Sn(BF4)2 (stannous fluoroborate) (No. 126) was studied in r²SCAN, where its ¹¹⁹Sn Mössbauer quadrupole splitting ΔEQ equals 0.03 mm/s.
Sn3CoF3 (No. 204) was studied in r²SCAN+rVV10, where its ¹¹⁹Sn Mössbauer quadrupole splitting ΔEQ equals 5.14 mm/s.
SnSb2F12 (Pa-3) was studied in r²SCAN, where its ¹¹⁹Sn Mössbauer quadrupole splitting ΔEQ equals 0.23 mm/s.